| Compound | Space group | Theory | Result |
|---|---|---|---|
| monoclinic Ta2CrTe2Se4 | Pc | r2SCAN+rVV10 | nearest neighbours (Ta–Se) 2.60 Å; nearest neighbours (Cr–Te) 2.68 Å |
| RbMgGaF6 | Imma | r2SCAN | nearest neighbours (Ga–F) 1.87 Å; nearest neighbours (Mg–F) 1.94 Å; nearest neighbours (Rb–F) 2.90 Å |
| orthorhombic intermetallic Ca2Pt2Ag | Immm | r2SCAN | nearest neighbours (Pt–Pt) 2.62 Å; nearest neighbours (Pt–Ag) 2.73 Å; nearest neighbours (Ca–Pt) 2.95 Å |
| Hf2CuSi | P21/m | r2SCAN | nearest neighbours (Cu–Si) 2.35 Å; nearest neighbours (Hf–Cu) 2.71 Å |
| EuPt2(SO4)4 | C2/m | r2SCAN | nearest neighbours (S–O) 1.45 Å; nearest neighbours (Pt–O) 1.97 Å; nearest neighbours (Eu–O) 2.46 Å |
| EuNpO4 | R-3m | r2SCAN+U | nearest neighbours (Np–O) 2.10 Å; nearest neighbours (Eu–O) 2.38 Å |
| monoclinic K2Np3VO12 (potassium neptunium vanadium oxide) | C2/m | r2SCAN | nearest neighbours (V–O) 1.79 Å; nearest neighbours (Np–O) 1.91 Å; nearest neighbours (K–O) 3.20 Å |
| Fr2EuAgBr6 | Fm-3m | r2SCAN+rVV10 | nearest neighbours (Ag–Br) 2.78 Å; nearest neighbours (Eu–Br) 2.85 Å; nearest neighbours (Fr–Br) 3.98 Å |
| tetragonal Ba3Rh4Ge16 (barium rhodium germanide) | I4/mmm | r2SCAN | nearest neighbours (Rh–Ge) 2.47 Å; nearest neighbours (Ge–Ge) 2.52 Å; nearest neighbours (Ba–Ge) 3.49 Å |
| orthorhombic intermetallic Ti4NbZn3 | Pmmm | r2SCAN | nearest neighbours (Ti–Zn) 2.74 Å; nearest neighbours (Ti–Nb) 2.82 Å |
| rhombohedral LiAc2TaS6 (lithium actinium tantalum sulfide) | R-3 | r2SCAN | nearest neighbours (Ta–S) 2.43 Å; nearest neighbours (Li–S) 2.52 Å; nearest neighbours (Ac–S) 2.96 Å |
| monoclinic C5H12N2O | C2/c | r2SCAN+rVV10 | nearest neighbours (C–H) 1.08 Å; nearest neighbours (C–O) 1.24 Å; nearest neighbours (C–N) 1.37 Å |
| lanthanum dititanate pyrochlore | - | r2SCAN | nearest neighbours (Ti–O) 1.99 Å; nearest neighbours (La–O) 2.26 Å |
| Ti5V8 | R-3m | r2SCAN | nearest neighbours (V–V) 2.42 Å; nearest neighbours (Ti–V) 2.66 Å; nearest neighbours (Ti–Ti) 2.82 Å |
| HoAuO3 | P21/m | r2SCAN | nearest neighbours (Au–O) 1.99 Å; nearest neighbours (Ho–O) 2.29 Å |
| CaCu2F6 | C2/m | r2SCAN+U | nearest neighbours (Cu–F) 1.88 Å; nearest neighbours (Ca–F) 2.26 Å |
| monoclinic Na2NdBiTe4 (sodium neodymium bismuth telluride) | P2/m | r2SCAN+rVV10 | nearest neighbours (Bi–Te) 3.14 Å; nearest neighbours (Nd–Te) 3.17 Å; nearest neighbours (Na–Te) 3.21 Å |
| monoclinic Mg2Li3BrO6 | C2/m | r2SCAN | nearest neighbours (Br–O) 2.00 Å; nearest neighbours (Mg–O) 2.08 Å; nearest neighbours (Li–O) 2.09 Å |
| triclinic RaH2SiP4O14 | P-1 | r2SCAN | nearest neighbours (H–O) 1.02 Å; nearest neighbours (P–O) 1.50 Å; nearest neighbours (Si–O) 1.75 Å; nearest neighbours (Ra–O) 2.75 Å |
| triclinic C15H11N3O6 | P-1 | r2SCAN+rVV10 | nearest neighbours (H–O) 1.02 Å; nearest neighbours (H–N) 1.04 Å; nearest neighbours (C–H) 1.08 Å; nearest neighbours (C–O) 1.22 Å; nearest neighbours (O–N) 1.22 Å; nearest neighbours (C–N) 1.33 Å |
| orthorhombic LaCuGa2Si (lanthanum copper gallium silicide) | Imm2 | r2SCAN | nearest neighbours (Ga–Si) 2.45 Å; nearest neighbours (Cu–Si) 2.46 Å; nearest neighbours (Ga–Ga) 2.50 Å; nearest neighbours (La–Ga) 3.26 Å |
| orthorhombic LiScHfO4 (lithium scandium hafnium oxide) | Imma | r2SCAN | nearest neighbours (Hf–O) 2.07 Å; nearest neighbours (Sc–O) 2.11 Å; nearest neighbours (Li–O) 2.12 Å |
| orthorhombic intermetallic La2Pt3Ga5 | Ibam | r2SCAN | nearest neighbours (Pt–Ga) 2.52 Å; nearest neighbours (La–Pt) 3.20 Å |
| monoclinic intermetallic SrMg2Cu2 | C2/m | r2SCAN | nearest neighbours (Cu–Cu) 2.47 Å; nearest neighbours (Mg–Cu) 2.69 Å; nearest neighbours (Sr–Cu) 3.10 Å |
| tetragonal YScN2 (yttrium scandium nitride) | P4/mmm | r2SCAN | nearest neighbours (Sc–N) 2.35 Å; nearest neighbours (Y–N) 2.35 Å |
| CsRb2UF6 | R3 | r2SCAN+U | nearest neighbours (U–F) 2.33 Å; nearest neighbours (Rb–F) 2.73 Å; nearest neighbours (Cs–F) 2.92 Å |
| orthorhombic C5H8N2O2 | Pnma | r2SCAN+rVV10 | nearest neighbours (H–O) 0.98 Å; nearest neighbours (H–N) 1.04 Å; nearest neighbours (C–H) 1.08 Å; nearest neighbours (C–O) 1.26 Å; nearest neighbours (C–N) 1.31 Å |
| tetragonal intermetallic Ta5Fe | P4/mmm | r2SCAN | nearest neighbours (Ta–Fe) 2.71 Å; nearest neighbours (Ta–Ta) 2.83 Å |
| monoclinic Ce2Th3PaP6 (cerium thorium protactinium phosphide) | C2/m | r2SCAN | nearest neighbours (Pa–P) 2.84 Å; nearest neighbours (Th–P) 2.91 Å; nearest neighbours (Ce–P) 2.93 Å |
| SrPoO3 | P21/c | r2SCAN | nearest neighbours (Po–O) 2.00 Å; nearest neighbours (Sr–O) 2.52 Å |
| monoclinic In2Sn3Cl8 (indium tin chloride) | C2/m | r2SCAN+rVV10 | nearest neighbours (Sn–Cl) 2.65 Å; nearest neighbours (In–Cl) 3.02 Å |
| YMg3Cu | Cmmm | r2SCAN | nearest neighbours (Mg–Cu) 2.60 Å; nearest neighbours (Y–Cu) 2.95 Å |